{"compound": "Zn/Zr co-substituted wurtzite AlN with cation-site fractions of 16.7% Zn and 16.7% Zr", "system": "ε = +1% (biaxial), (0001) film, Al32Zn8Zr8N48 SQS supercell, collective wurtzite-to-wurtzite inversion via the layered-hexagonal geometry", "method": "r2SCAN+rVV10", "remark": "this method missed its lab check; real films switch at far lower fields", "ideal coercive field from the steepest point of the switching energy profile, forward [MV/cm]": 23.5, "homogeneous-switching coercive field from the path's steepest slope, backward [MV/cm]": 23.1}
{"compound": "Si", "system": "S–N complex (S_{Si}–N_{i}), charge 0, spin 1/2, about Cs symmetry, nucleus: Si with 4 Si at 2.35 to 2.36 Å, 3.87 Å from the atom with the most spin", "method": "HSE", "remark": "the cell is far too small for this state; the isotropic part lacks core polarization", "weakest principal silicon-29 hyperfine coupling [MHz]": -21.4, "²⁹Si hyperfine parameter A_2 (principal values ordered by magnitude) [MHz]": -21.7, "²⁹Si HF tensor principal value A_ii (largest in magnitude) [MHz]": -23.7}
{"compound": "Ge(100)-(2×1), with one Br on each dimer atom", "system": "etch step (*Ge)2(*GeBr)GeBr + Br(g) → Ge-Br-Ge, with the radical bridging the two atoms whose bond has parted (Br• breaking the Ge-Ge dimer bond), 1.28 nm² cell", "method": "HSE06-D3(BJ)//r2SCAN+rVV10 with a ωB97M-V cluster correction", "remark": "not checked against measurements; without the halogen atom's spin-orbit coupling", "product energy with respect to the separated reactants [eV]": -0.78}
{"compound": "zinc-blende SiC", "system": "Ag incorporated on the Si sublattice, 3C polytype, charge -1, spin 1, about C3v symmetry, nucleus: Si with 4 C at 1.81 to 1.90 Å, 3.8 Å from the atom with the most spin, mean of 3 alike", "method": "DD-PBE0 on HSE06 geometries", "spin-up minus spin-down electron count in the atom's Voronoi cell [electrons]": 0.008}
{"compound": "clean mixed-dimer InP(001)-2×4", "system": "reaction Sb2(g) → Sb2* (adsorption of a growth species), computational cell spanning 2.77 nm^2", "method": "r2SCAN+rVV10", "remark": "a bond of the slab itself opens", "change in the cell's outward dipole (with the molecule adsorbed, from the slab before adsorption) [e Å]": -0.31}
{"compound": "beta-Ga2O3", "space_group": "C2/m, monoclinic", "system": "Os incorporated on the Ga sublattice, Ga site, CN = 6 (O), d_avg = 2.00 Å, M = 3 μB (q = +2), 2 μB (q = +1)", "method": "HSE", "remark": "such energies were too low in their lab check", "vertical transition energy for radiative electron capture, initial charge state +2 [eV]": 1.45, "vertical photoionisation energy for electron release from charge state +1 [eV]": 3.19}
{"compound": "reaction NiCp2(g) + 3 SiH2I2(g) → NiSi2(s) + CpH(g) + 5/2 C2H4(g) + SiI2(g) + 2 I2(g)", "method": "ωB97M-V with measured sublimation enthalpies and rev-vdW-DF2's formation energy of the solid", "remark": "this method missed its lab check", "ΔH(298 K) of reaction [eV]": 2.17}
{"compound": "GaAs", "system": "Ti at an interstitial site, charge +1, spin 3/2, about Td symmetry, nucleus: As with 4 Ga at 2.45 to 2.46 Å, 6.34 Å from the atom with the most spin, mean of 24 alike", "method": "DD-PBE0 on HSE06 geometries", "remark": "the isotropic part lacks core polarization", "isotropic hyperfine coupling to arsenic-75 [MHz]": 3.11, "⁷⁵As anisotropic hyperfine constant b (A∥ = a + 2b) [MHz]": 0.26}
{"compound": "monoclinic HfO2", "space_group": "P21/c, monoclinic", "system": "Ba–Cu complex (Ba_{Hf}–Cu_{i}), charge +1, spin 1, about C1 symmetry, nucleus: Cu with 4 O at 1.90 to 1.93 Å and 2 Hf at 2.55 to 2.56 Å, part of the defect and with the most spin", "method": "DD-PBE0 on HSE06 geometries", "remark": "transition-metal guests' couplings missed their lab check; the orbital term is left out, and may be large", "axial hyperfine parameter b of copper-63 (A∥ = a_iso + 2b) [MHz]": -125}
{"compound": "clean Co(0001) surface", "system": "surface Co atom (bonded to 9 Co, and to C of the adsorbate; 0.1 Å above the adsorbate-free surface's top heavy atom; one of 3 alike) beside the adsorbed product of the step Mo(CO)6 → Mo(CO)5* + CO*, adsorption density 1.19 nm⁻²", "method": "r2SCAN ΔSCF on r2SCAN+rVV10 geometries", "remark": "its lab check passed, but had no case like this; the product may have lower forms; about the mean of a spin-split line", "cobalt 2p3/2 core-electron binding energy shift (ΔCEBE) from the same level in the substrate [eV]": -0.11, "initial-state contribution to the substrate-referenced cobalt 2p3/2 binding-energy shift [eV]": -0.14, "relaxation contribution to the Co 2p3/2 chemical shift with respect to the substrate peak [eV]": 0.03}
{"compound": "alpha-cristobalite SiO2 (101) surface carrying 4.9 × 10¹⁴ single silanols/cm²", "system": "band of the antisymmetric deformation of CH3 bonded to O (6 modes per cell) at the reacting site before the step O-Hf(OMe)3* → O-HfH(OMe)2* + H2C=O (earlier: Hf(OMe)4 monomer binds at O-H and loses OMe as MeOH), slab model with a cell area of 1.6 nm²", "method": "GGA-PBEsol", "remark": "not checked against measurements; rough, from few k-points", "absolute IR intensity A per cell (E ∥ surface, both directions summed) [km/mol]": 20}
{"compound": "atomic H adsorbed on Ir(211) precovered with 1.6 acac per nm²", "system": "1.82 nm² cell, acac: acetylacetonate", "method": "RPBE//rev-vdW-DF2", "remark": "the same calculation in rev-vdW-DF2 missed its lab check on clean surfaces; the layer has a lower arrangement that the search missed; the search may have missed a lower arrangement of the layer; the clean surface's cell may differ in width", "adsorption energy relative to that on the clean surface (positive = destabilized) [eV]": 0.03}
{"compound": "CuAu-I ordered InGaAs2", "system": "Sn–vacancy complex (Sn_{In}–V_{In}), In and Ga in alternate (001) planes (the real alloy is mostly random), charge -2, atom: Sn with 4 As at 2.61 to 2.65 Å, part of the defect", "method": "PBEsol ΔSCF on r2SCAN geometries", "remark": "such values missed their lab check, which had only other elements; one k-point can split like atoms by about 0.3 eV", "Sn 3d binding energy minus that of tin substituting for indium in charge state +1 [eV]": -0.72}
{"compound": "sinoite (Si2N2O)", "system": "Cr incorporated on the Si sublattice, charge +1, spin 1/2, about C1 symmetry, nucleus: N with 1 Cr at 1.75 Å and 2 Si at 1.77 Å, 1.75 Å from the atom with the most spin", "method": "r2SCAN on HSE06 geometries", "remark": "in a test radical the isotropic part was over 25% off the all-electron value", "isotropic hyperfine parameter A_iso of ¹⁴N [MHz]": -9.46, "¹⁴N dipolar HFCC A_dip (A∥ = A_iso + 2A_dip) [MHz]": -4.73}
{"compound": "amorphous In2O3", "system": "O atom (bonded to 4 In; 3.92 Å from the defect) at an O vacancy holding one H (charge +1; as H on metal; the missing O was bonded to 4 In; nearest metals In at 2.0 Å, In at 2.3 Å, In at 2.4 Å, In at 2.8 Å and In at 4.0 Å)", "method": "r²SCAN", "remark": "not checked against measurements; a learned potential made the glass; without the cell's charged background, about 0.2 eV higher per unit of positive charge; with the core hole its sign may differ", "ΔE_B(O 1s, initial state) with respect to the pristine-film O average [eV]": 0.41, "initial-state O 1s core-level shift (CLS) from the same atom's binding energy in the pristine structure [eV]": 0.03}
{"compound": "AlN", "system": "Li–S complex (Li_{Al}–S_{N}), charge +1, spin 1, about Cs symmetry, nucleus: N with 4 Al at 1.87 to 1.90 Å, 2.91 Å from the atom with the most spin, mean of 2 alike", "method": "DD-PBE0 on HSE06 geometries", "isotropic hyperfine parameter A_iso of ¹⁴N [MHz]": 1.03, "¹⁴N dipolar HFCC A_dip (A∥ = A_iso + 2A_dip) [MHz]": 0.96, "C_Q(¹⁴N) [MHz]": 0.07, "spin-up minus spin-down electron count in the atom's Voronoi cell [electrons]": 0.032}
{"compound": "amorphous indium-zinc oxide (2:1 In:Zn)", "system": "In atom (bonded to 5 O at 2.07 to 2.34 Å), non-defective cell, melt-quench realization 6", "method": "r²SCAN", "remark": "such values missed their lab check, which had only other elements; a learned potential made the glass", "quadrupole coupling constant C_Q of ¹¹⁵In [MHz]": 165, "asymmetry parameter of the nuclear quadrupole interaction": 0.31}
{"compound": "ferroelectric Pca2_1 ZrO2(111) film sandwiched between Ru(0001) electrodes under short-circuit conditions", "system": "6 cation planes thick, hcp Ru strained to fit the film, abrupt single-domain model, polarization counted from cubic fluorite, with 1/2 H added for each outermost cation at its top interface", "method": "PBEsol on r2SCAN+rVV10 geometries", "remark": "not checked against measurements", "interface-averaged electron Schottky barrier in the up-polarized state minus that in the down-polarized state [eV]": -0.09, "net energy change on reversing the polarization from down to up [J/m2]": -0.17}
{"compound": "aqueous cleavage of the Si-O bond of Si(CH2CH2CF3)(CH3)2-OSiH3 (a cluster model of a silylated oxide or low-k film) by F⁻", "system": "3 extra explicit H2O, [etchant] = 1 M, associative pathway", "method": "ωB97M-V/SMD//B3LYP-D4", "remark": "this method missed its lab check; the change with temperature is unreliable", "free energy of activation ΔG_act (80 °C, max. rise from reactants or any prior minimum) [kJ mol⁻¹]": 96.8, "log₁₀(k_TST/s⁻¹) per bond (80 °C, [etchant] = 1 M)": -1.5}
{"compound": "monoclinic ZrO2", "space_group": "P21/c, monoclinic", "system": "Sr incorporated on the Zr sublattice, charge -1, spin 1/2, about C1 symmetry, nucleus: Zr with 7 O at 2.03 to 2.32 Å, 3.92 Å from the atom with the most spin", "method": "HSE", "remark": "this charge is never the stable one; the sign means little, as η is near 1", "quadrupolar coupling constant of ⁹¹Zr [MHz]": -21.4, "nuclear quadrupole coupling asymmetry η": 0.93}
{"compound": "β-Si3N4(10-10) with 4.5 NH2 and 4.5 NH per nm²", "system": "band of the N-H stretch of NH bonded to two Si (2 modes per cell) at the reacting site after the step N-H* + Hf(NMe2)4 → N-Hf(NMe2)3* + HNMe2, 1.3 nm² cell", "method": "r2SCAN+rVV10", "remark": "such values missed their lab check in r2SCAN+rVV10; the product may have lower forms", "intensity-weighted harmonic frequency ΣI_iω_i/ΣI_i [cm^-1]": 3548, "Morse-corrected vibrational frequency [cm^-1]": 3389, "harmonic vibrational frequency upon H-to-D isotopic substitution [cm^-1]": 2593}
{"compound": "clean Mo(110) surface", "system": "band of the symmetric Mo-C stretch of C bonded to two C and two Mo (mixed with the symmetric Mo-C stretch of CH bonded to two C and two Mo; skeletal bend at CH bonded to two C and two Mo; one mode per cell) at the reacting site after the step C5H5* → C5H4* + H* (earlier: Cp is adsorbed alone), slab model with a cell area of 1.1 nm²", "method": "GGA-PBEsol", "remark": "such values missed their lab check in r2SCAN+rVV10; the product may have lower forms", "harmonic normal-mode frequency [cm^-1]": 409}
{"compound": "amorphous Si40C44H60 (SiC:H, [H] = 42 at.%)", "system": "reaction Si-C + CH3OH → Si-OCH3 + H-C of one molecule with one Si-C bond, scission of one typical 1.86 Å bond, first shell of attacked Si: 1 H + 3 C, of departing C: 4 Si, Si–C–Si angles involving this bond 95°, 104° and 109°", "method": "PBE0-D3(BJ) on r2SCAN+rVV10 geometries", "remark": "the glass is a bond-switching model", "theoretical supercell bandgap at the Γ point prior to insertion of the molecule [eV]": 4.47, "theoretical HOMO–LUMO gap of the reactant-complex cell at Γ [eV]": 4.45, "theoretical Γ-point band gap of the cell at the transition state [eV]": 4.43, "theoretical E_g(Γ) of the product cell [eV]": 4.46}
{"compound": "amorphous In-Ga-Zn oxide (In:Ga:Zn = 1:1:4)", "system": "O atom (bonded to 2 Ga and 2 Zn; 3.80 Å from the defect) at an O vacancy with one H 3.0 Å away (charge -1; as H on metal; the missing O was bonded to 1 In and 2 Zn; the metals nearest to the vacant site are In at 1.5 Å, Zn at 1.7 Å, Zn at 2.6 Å, Ga at 3.1 Å and Zn at 3.1 Å)", "method": "LAK on r2SCAN geometries", "remark": "such values missed their lab check; a learned potential made the glass; metals trap two of the electrons, and in HSE06 such forms are almost never as stable as charge +1", "¹⁷O quadrupolar coupling constant C_Q [MHz]": -2.47}